First-principles data

Ag₂Au₆CaSr₃ [F222] by PET-OMat-S (machine-learned potential) (remark: doubtful: the cell and its end members may not have kept one structure) → energy of mixing from Sr2Au3Ag and Ca2Au3Ag in the Fmmm structure 5.642 meV/atom